First-principles data

CF on θ = 0.25 ML O (hcp hollows, 2×2) on Ru(0001), coverage 0.99 per nm², reacted: split into CO (with O from the surface, on Ru) and F (on Ru), 1 C-F bond opened | vdW-DF2 (remark: not checked against measurements; other products may be lower) | energy of reactive adsorption from the gas phase, negative for exothermic adsorption -5.16 eV
GaN (P63mc), slip by 1/3[-1-123] on (11-22), between atomic planes 1.02 Å apart | PBEsol on r2SCAN geometries (remark: not checked against measurements) | γ_us (normal and lateral relaxation) 3130 mJ/m²
an isolated pair of neutral Ar and Xe atoms, lowest electronic state found, spin-unrestricted | scalar-relativistic r2SCAN | N_α − N_β at R = 1.3 Å 2 | N_α − N_β at R = 1.4 Å 0.00 | N_α − N_β at R = 1.5 Å 0.00 | N_α − N_β at R = 1.6 Å 0.00 | N_α − N_β at R = 1.8 Å 0.00 | N_α − N_β at R = 2 Å 0.00
bare a-InGaZnO4, C atom (bonded to 3 H and N; one of 2 alike) of intact adsorbed SiH3(NMe2), areal coverage of 0.86 per square nanometer | r2SCAN ΔSCF on r2SCAN+rVV10 geometries (remark: not checked against measurements; one small patch, and a learned potential made the glass; at best metastable, as a reacted form is lower) | core-level C 1s binding-energy shift (relative to C bonded to 3 H and N in gaseous SiH3(NMe2)) -0.38 eV | initial-state part of the C 1s shift (relative to C bonded to 3 H and N in gaseous SiH3(NMe2)) 0.88 eV | final-state (screening) part of the C 1s shift (relative to C bonded to 3 H and N in gaseous SiH3(NMe2)) -1.26 eV
an antiparallel bilayer of GaSe-type AlS on H-MoTe2 in AbA CbbC stacking, sites lettered from the bottom, anions in capitals, strained to a common lattice | HSE06 on r2SCAN+rVV10 geometries (remark: not checked against measurements) | valence band maximum at the K point with respect to the top-surface vacuum level -5.135 eV | contribution of layer 1 from the bottom to the valence band maximum 100 % | contribution of layer 2 from the bottom to the valence band maximum 0.00 % | conduction band edge at M with respect to the vacuum level above the slab -3.953 eV | fraction of the CBM state localized on layer 1 from the bottom 3 % | fraction of the CBM state localized on layer 2 from the bottom 97 %
isolated neutral Cl–Se atom pair, lowest electronic state found, relative to the separated-atom limit | scalar-relativistic MP2 (remark: not checked against measurements) | interaction energy at a separation of 1.5 Å 7.821 eV | interaction energy at a separation of 1.6 Å 3.326 eV | interaction energy at a separation of 1.8 Å -1.138 eV | interaction energy at a separation of 2 Å -2.523 eV
surface reaction CHOH_ads → HCO_ads + H_ads on single-crystal Mo(321) | rev-vdW-DF2 (remark: this method missed its lab check) | activation energy (E_a) relative to the adsorbed reactant state 0.43 eV
the gas-phase dissociation SiF(OEt)⁺ → SiF⁺ + OEt | ωB97M-V//ωB97X-D3(BJ) (remark: not checked against measurements; a structure keeps a stray imaginary mode) | D(0 K) 2.74 eV
SiO2 (P3121), α-quartz structure, in tension along [10-1-1], other stresses relaxed | PBEsol (remark: the indices depend on the axes' setting, which may be turned 180° about c from the usual one) | tensile stress (true) at 5% extension 3.13 GPa
aqueous oxidation of the Si-B bond of SiH2(OH)-BH3⁻ (a cluster model of boron-doped silicon) by peracetic acid, one-step oxidation, [etchant] = 1 M, 3 extra explicit H2O | ωB97M-V/SMD//B3LYP-D4 (remark: this method missed its lab check) | activation free energy at 25 °C (largest rise from the reactants or any earlier minimum) 106.9 kJ mol⁻¹ | base-10 logarithm of the per-bond Eyring rate in s⁻¹ at 25 °C and an etchant concentration of 1 mol L⁻¹ -5.9 | log k_2 (Eyring, per bond, k_2 in M⁻¹ s⁻¹, 25 °C, infinite dilution) -5.9
hydroxylated monoclinic HfO2(-111), with 2.3 terminal OH and 2.3 bridging OH per nm², F atom (bonded to C; one of 3 alike) of intact adsorbed CF4, coverage 0.76 per nm² | r2SCAN ΔSCF on r2SCAN+rVV10 geometries (remark: not checked against measurements) | F 1s core-level shift (CLS) from the line of F bound to C in gas-phase CF4 -0.73 eV | initial-state term of ΔE_B(F 1s) relative to F attached to C in CF4 gas 0.49 eV | final-state relaxation contribution to the F 1s chemical shift from fluorine bonded to carbon in the free CF4 molecule -1.22 eV
(10-10)-oriented 180° domain wall in InN with the wurtzite structure, zigzag IDB*, -2% biaxial strain in the c-plane | r2SCAN+rVV10 (remark: not checked against measurements; one structure has almost no gap; small changes of the gap are unreliable) | computed E_g (of a single domain, on the supercell's k-mesh) 0.02 eV | computed E_g (with the walls, on the supercell's k-mesh) 0.06 eV | upward shift of the valence band top from its single-domain position 0.01 eV | conduction-band edge shift relative to a single domain 0.05 eV
HfAl (#63), Hf-rich by 0.2 at.% | RPBE + dilute-defect thermodynamics (remark: the same calculation in r2SCAN missed its lab check on diffusion in compounds; a lower path may exist) | Arrhenius activation energy of D_a for the Al antisite-vacancy pair at 300 °C, including defect formation and migration 7.07 eV | Q_2V,eff (∥ a, 300 °C), E_f,2V + E_m,2V 4.87 eV
gas-phase bond fission of ZnH(SiH3) yielding Zn(SiH3) + H | r2SCAN-D4//ωB97X-D3(BJ) (remark: not checked against measurements) | bond dissociation energy D_0 3.16 eV
Si(100)-(2×1):H with one H on each dimer atom, etch step (*Si)2(*SiH)SiF + HCl(g) → (*Si)2SiClF + *SiH2 (HCl breaking the Si-Si dimer bond), A = 1.18 nm² per surface cell | transition-state theory on HSE06-D3(BJ)//r2SCAN+rVV10 (remark: r2SCAN+rVV10 missed its lab check on barriers) | log10 r (r in s⁻¹ per free site) from the gas phase at 1 Torr, 25 °C -17.3 | log10 r (r in s⁻¹ per free site) from the gas phase at 1 Torr, 250 °C -8.5 | log10 r (r in s⁻¹ per free site) from the gas phase at 1 Torr, 600 °C -3.8 | log10(k/s⁻¹) from the adsorbed state at 25 °C -11.7 | log10(k/s⁻¹) from the adsorbed state at 250 °C -1.5
amorphous indium zinc oxide with an atomic In:Zn ratio of 1:5, O atom (bonded to 2 In and 1 Zn; to 2 In and 2 Zn without the defect; 1.91 Å from the defect) at an O vacancy holding two H (charge +2; as one H on metal and a hydroxyl; the missing O was bonded to 3 In; nearest metals In at 2.1 Å, In at 2.2 Å, In at 2.9 Å, Zn at 3.5 Å and In at 3.6 Å) | HSE06 on r2SCAN geometries (remark: such values missed their lab check; a learned potential made the glass) | ¹⁷O C_Q -5.74 MHz